PBE0-D3(BJ) on r2SCAN+rVV10 geometries predicts that the reaction Si-N + CH3OH → Si-OCH3 + H-N of one molecule with one Si-N bond in non-crystalline Si$_2$N$_2$O (single site selected for a low product, r(Si–N) = 1.74 Å, 1 O + 3 N on the attacked Si, 3 Si on the leaving N, angles to the bond 115°/121°) (remark: not checked against measurements; a learned potential made the glass; other bonds change too) has a ΔE(free molecule + empty glass → pre-reaction complex) of -0.17 eV. GGA-PBEsol gives the band of the Si-O stretch of OH bonded to Si (mixed with the bend of OH bonded to Si; the lower in wavenumber of 2 such; one mode per cell) at the reacting site before the step O-HfCl2(OH)* + H2O → O-HfCl(OH)2* + HCl (earlier: HfCl4 binds at O-H and loses Cl as HCl, then H2O replaces the grafted group's Cl with OH, releasing HCl) on (101)-oriented alpha-cristobalite SiO$_2$ with 4.9 Q3 Si-OH surface sites per nm² (cell covering 1.6 square nanometres) (remark: not checked against measurements) an integrated IR absorption intensity per cell, polarised along the surface normal of 37 km/mol. GGA-PBEsol gives antipolar orthorhombic (Pbca) ZrO2 with uncompensated vacancies on 1.56% of the O sites (clamped to the polar phase's (111) plane at 0% biaxial strain, in its own lowest orientation, Zr32O63 cell) (remark: not checked against measurements) an energy above the polar Pca2_1 film of -12.2 meV per formula unit. rev-vdW-DF2//r2SCAN+rVV10 predicts that initially bare rutile SnO2(110), after adsorbing 1.6 H per nm² (1.29 nm² cell) (remark: electrons probably enter the slab's conduction band, so it's sensitive to the cell and method; sensitive to the slab's thickness) has a change in the vacuum level from the unmodified surface, with potentials aligned deep in the slab of -1.43 eV. r2SCAN molecular dynamics predicts that one impact of a neutral 5 eV O atom on bare (0001) surface of β-Si$_3$N$_4$ in a reconstructed form (normal incidence, aimed 0.1 Å from the highest Si atom, along a line passing 0.10 Å from Si 0.6 Å below the top and 1.66 Å from N at the top, slab at 0 K, depths measured down from the host's highest atom, negative above it) (remark: the total energy wasn't well conserved; one trajectory, not a mean) has a rise in potential energy 54.3 fs into the simulation of 1.18 eV, a rise in potential energy 71.3 fs into the simulation of 1.14 eV, a rise in potential energy 102.8 fs into the simulation of 1.49 eV, a rise in potential energy 124.3 fs into the simulation of 0.54 eV, a rise in potential energy 186.3 fs into the simulation of 0.26 eV and a rise in potential energy 228.4 fs into the simulation of -0.71 eV. optB88-vdW//rev-vdW-DF2 predicts that the dissociation of adsorbed H$_2$ into 2 H adatoms on Mo(110) with PF$_3$ preadsorbed at 3.6 nm⁻² (1.12 nm² of surface per periodic cell) (remark: the same calculation in rev-vdW-DF2 missed its lab check on clean surfaces' barriers; the clean surface's value is doubtful) has a transition-state destabilization relative to the clean surface, both energies referenced to the gas (positive = less stable) of -0.01 eV. optB88-vdW//rev-vdW-DF2 gives the reaction NiCp(NO)* → Ni(Cp)* + NO* on Si-terminated NiSi2(111) precovered with 2.6 N(CH3)2 per nm² (1.15 nm² of surface per periodic cell) (remark: the same calculation in rev-vdW-DF2 missed its lab check on clean surfaces' barriers) an activation energy from the adsorbed reactant of 0.41 eV and a TS energy vs. gas-phase reactant of -1.07 eV. G0W0@ωB97X-D3(BJ)//ωB97X-D3(BJ) predicts that gaseous HfF(NMe2) (name: (dimethylamido)fluorohafnium) (remark: not checked against measurements) has a binding energy of the occupied level numbered 1 from the HOMO, degenerate sets counted once of 6.6 eV, a binding energy of the occupied level numbered 2 from the HOMO, degenerate sets counted once of 9.3 eV, a binding energy of the occupied level numbered 3 from the HOMO, degenerate sets counted once of 12.0 eV, a binding energy of the occupied level numbered 4 from the HOMO, degenerate sets counted once of 13.7 eV, a binding energy of the occupied level numbered 5 from the HOMO, degenerate sets counted once of 14.4 eV and a binding energy of the occupied level numbered 6 from the HOMO, degenerate sets counted once of 14.5 eV. r2SCAN+rVV10 on r2SCAN geometries gives an additional molybdenum atom in the amorphous GeS$_2$ matrix (charge state +3, E$_F$ at midgap, averaged over the lowest-energy site of each cell) (remark: not checked against measurements; a learned potential made the glass; the guest binds to a flaw of the glass in some cells) an insertion energy relative to bulk Mo of 2.29 eV and a formation energy with μ_Mo set to the energy of an isolated Mo atom of -3.70 eV. r²SCAN predicts that $\mathrm{Va_{O}}$-mediated $\mathrm{S_{O}}$ diffusion in tetragonal ZrSiO$_4$ (zirconium silicate) (space group I4$_1$/amd, tetragonal) (path: the lowest for long-range travel, charge +2) (remark: not checked against measurements) has a migration barrier at a hydrostatic volumetric strain of -1.5% of 2.588 eV, a migration barrier at a hydrostatic volumetric strain of +1.5% of 2.396 eV, a migration barrier E$_m$ (ε$_{biaxial}$ = -2%, (001) plane) of 2.480 eV, a migration barrier E$_m$ (ε$_{biaxial}$ = +2%, (001) plane) of 2.438 eV, an E$_m$ under [100] uniaxial stress at -1% strain (most favourable orientation) of 2.388 eV and an E$_m$ under [100] uniaxial stress at +1% strain (most favourable orientation) of 2.389 eV. PBEsol on HSE06 geometries predicts that the $\mathrm{Va_{Mg}}$–$\mathrm{F_{O}}$ complex in MgO (magnesium oxide) (0 charge state, total spin 1/2, approximate point group C_4v) (remark: HSE06, which gave the structure, may spread the hole too far) has a total spin population on the F atoms of 0.00 electrons, a total spin population on the Mg atoms of -0.01 electrons and a total spin population on the O atoms of 1.01 electrons. r2SCAN+rVV10//rev-vdW-DF2 gives CH$_3$CH(CH$_3$)OH* → CH$_3$CH(CH$_2$)OH* + H* on Ru(0001) with 1.3 1,5-cyclooctadiene molecules per nm² preadsorbed (1.59 nm² cell, cod: 1,5-cyclooctadiene) (remark: the same calculation in rev-vdW-DF2 missed its lab check on clean surfaces' barriers) an activation energy from the adsorbed reactant of 0.72 eV. HSE06 ΔSCF on r2SCAN+rVV10 geometries gives a Cl atom (in Cl5W; bonded to W, and to Al of the surface; Cl-W 2.87 Å, Cl-surface Al 2.23 Å) of reacted WCl6 (split into Cl5OW (with O from the slab, on Al) and Cl (on Al)) on bare alpha-Al$_2$O$_3$ (0001) (adsorbate coverage of 0.73 per nm²) (remark: its lab check passed, but had no case like this; other products may be lower) a Cl 2p3/2 BE (vs. E$_{vac}$ of the adsorbate-free surface, one-point calibration to experiment) of 203.86 eV. HSE06-D3(BJ)//r2SCAN+rVV10 predicts that the etch step (*Ge)2(*GeCl)GeCl + Cl2(g) → (*Ge)(*GeCl)GeCl2 + *GeCl (Cl2 breaking the Ge-Ge back bond) on (2×1) Ge(100) with Cl on every dimer atom, one each (simulation cell with a 1.28 nm² cross-section parallel to the surface) (remark: not checked against measurements) has an adsorption energy before reaction (negative if bound) of -0.20 eV and an E(product) − E(separated reactants) of -1.41 eV. r²SCAN gives the $\mathrm{Al_{Si}}$–$\mathrm{Al_{Si}}$ complex in tetragonal HfSiO$_4$ (hafnium silicate) (space group I4$_1$/amd, tetragonal) (charge 0, C1 symmetry, atom: the defect's O, with 1 O, 1 Al and 2 Hf as neighbours) a highest local vibrational mode (LVM) frequency with only this atom allowed to move of 644 cm⁻¹, a single-atom vibrational frequency along the axis of intermediate stiffness with all other atoms frozen of 606 cm⁻¹ and a lowest vibrational wavenumber from the single-atom partial Hessian (all other atoms frozen) of 339 cm⁻¹. BEEF-vdW on rescaled rev-vdW-DF2 geometries gives In in place of one Ti atom 0.2 Å below the TiN(100) surface (In relaxes off the site) (remark: the same calculation in rev-vdW-DF2 missed its lab check on pure metals; run without spin, though it may be magnetic) an energy change on replacing one titanium atom with indium drawn from gaseous InH$_3$ less 3/2 H$_2$, the removed atom going to solid titanium of 1.00 eV and an impurity segregation energy, E(this site) − E(same site type 4.2 Å deep) of -3.01 eV. DD-PBE0 on HSE06 geometries gives the $\mathrm{Ge_{Zr}}$–$\mathrm{C_{O}}$ complex in monoclinic zirconia (space group P2$_1$/c, monoclinic) (charge -1, spin 1/2, on the O site with 4 Zr at a mean 2.21 Å, about C1 symmetry, nucleus: Zr with 6 O at 2.02 to 2.34 Å and 1 C at 2.32 Å, 2.32 Å from the atom with the most spin) (remark: this charge is never the stable one) a ⁹¹Zr nuclear quadrupole coupling constant (NQCC) of -34.7 MHz and a N↑ − N↓ in the atom's Voronoi cell of 0.019 electrons. r2SCAN ΔSCF on r2SCAN+rVV10 geometries gives a C atom (bonded to 3 H and C; one of 2 alike) of intact adsorbed ZnEt2 on bare Cu(111) (coverage 0.67 per nm²) (remark: not checked against measurements; at best metastable, as a reacted form is lower) a C 1s core-level shift vs. C bonded to 3 H and C in gaseous DEZ (adsorbate-free surface work function added) of -1.44 eV, an initial-state part of the C 1s shift (relative to C bonded to 3 H and C in gaseous ZnEt2, after adding the adsorbate-free surface's work function) of 0.70 eV and a final-state (screening) part of the C 1s shift (relative to C bonded to 3 H and C in gaseous ZnEt2, after adding the adsorbate-free surface's work function) of -2.14 eV. r2SCAN+rVV10//rev-vdW-DF2 predicts that Si$_2$H$_6$* splitting into 2 SiH$_3$* on Si-terminated Mo$_3$Si(110) precovered with 5.9 I per nm² (1.35 nm² of surface per periodic cell) (remark: the same calculation in rev-vdW-DF2 missed its lab check on clean surfaces' barriers; the layer rearranges into a higher form than its reference, and a lower one may exist; it binds differently on the clean surface; the clean surface's value is doubtful) has a transition-state destabilization relative to the clean surface, both energies referenced to the gas (positive = less stable) of 3.42 eV. PBEsol on r2SCAN+rVV10 geometries gives a zero-bias junction of FE Hf$_{0.5}$Zr$_{0.5}$O$_2$(001) (Pca2_1) with N-terminated TiN(111) on both sides (8 cation planes thick, ordered alloy, rock-salt TiN strained to fit the film, abrupt single-domain model, polarization counted from cubic fluorite, with 1/2 O added and 1/2 H added for each outermost cation at its top interface, at the top electrode) (remark: the same calculation in r2SCAN+rVV10 missed its lab check; an electrode reconstructed; includes any change in the interface's bonding) a change in the interfacial barrier E$_C$ − E$_F$ on ferroelectric switching (P away from minus toward the electrode) of 0.82 eV. r2SCAN+rVV10 gives Pt_6/ML-MoSe$_2$ (ML = monolayer) (lowest-energy geometry found, no chemical reaction with the support) (remark: this method missed its lab check) an energy gain per atom on clustering of isolated adatoms (positive if clustering is favourable) of 1.09 eV, an energy required to detach a single atom from the cluster onto the bare surface as an isolated adatom of 1.73 eV, an E$_{form}$ per atom (vs. bulk metal) of 2.05 eV, an average energy per atom needed to remove all atoms of the cluster from the surface to vacuum as free atoms of 4.06 eV, an energy to split into supported clusters of 4 and 2 atoms of 2.66 eV and an energy to split into supported clusters of 3 and 3 atoms of 3.14 eV. detailed balance with unit sticking on r2SCAN+rVV10//rev-vdW-DF2 gives SiCl$_2$I$_2$ on the Ni/Si-terminated NiSi(010) surface (b < a < c setting) (remark: the same calculation in rev-vdW-DF2 missed its lab check on binding energies) a log10 of the thermal desorption rate constant k$_{des}$ in s⁻¹ at 200 °C of 7.8, a log10 of the thermal desorption rate constant k$_{des}$ in s⁻¹ at 300 °C of 9.3 and a log10 of the thermal desorption rate constant k$_{des}$ in s⁻¹ at 400 °C of 10.3. HISS predicts that Te on O's site in bixbyite In2O3 (space group Ia-3) (net spin 1 μB at charge +5 and 0 μB at charge +4) (remark: one charge is never the lowest (negative U); it has rearranged away from the named sites; an unsure charge correction) has a ΔQ in the one-dimensional configuration coordinate diagram (+5/+4) of 3.26 amu^½ Å and a largest single-atom relaxation between charge states +5 and +4 of 0.22 Å. rev-vdW-DF2 gives an interstitial N atom beneath the Rh(100) surface (nitrogen overlayer of 5.2 atoms/nm² (3 per cell), most loosely bound atom at its most stable interstitial site 2.15–4.3 Å deep, others left adsorbed) a magnitude of the largest host-atom displacement from all N in the simulation cell of 0.26 Å and a host deformation energy E$_{def}$ (per cell, all N atoms combined) of 0.99 eV.